DFT results

[rev-vdW-DF2] CuO(N,N'-dimethylacetamidinate) adsorbed on Cu(111), Me-amd: N,N'-dimethylacetamidinate: nearest-neighbour distance from adsorbate Cu to surface Cu = 2.44 Å, shortest adsorbate-to-substrate N–Cu bond distance = 2.02 Å, shortest adsorbate-to-substrate O–Cu bond distance = 1.99 Å, maximum C–N bond distance in the adsorbate = 1.46 Å, length of the C–C bond in the adsorbed state = 1.51 Å, intramolecular Cu–N bond length of the adsorbed species = 1.85 Å
[rev-vdW-DF2] CuCl/θ-CuAl2(001) (Al termination, CH3CH(CH2)CH3 precoverage 3.4 nm⁻²), surface cell area 1.46 nm² (remark: the surface itself rearranges): nearest-neighbour distance from adsorbate Cu to surface Cu = 2.38 Å, shortest adsorbate-to-substrate Cu–Al bond distance = 2.42 Å, shortest adsorbate-to-substrate Cl–Al bond distance = 2.42 Å, intramolecular Cu–Cl bond length of the adsorbed species = 2.27 Å